r2SCAN gives BeTe (F-43m) (fully relaxed (111)[11-2] shear deformation) a minimum Be–Te distance at maximum stress among atoms that are neighbors in the unstrained crystal of 2.41 Å and a longest Be-Te distance at maximum stress among pairs that are neighbours in the undeformed lattice of 2.70 Å.